{"compound": "Nb2Pt3", "space_group": "Immm", "method": "MACE-MPA-0 (machine-learned potential)", "incompressibility [GPa]": 219}
{"compound": "SnSi2Ge3", "space_group": "I-4m2", "system": "uniaxially strained by -1% along [001]", "method": "DFT (PBEsol)", "remark": "doubtful: the gap is so narrow that the bands may be crossed or inverted", "calculated direct gap Eg,dir [eV]": 0.099}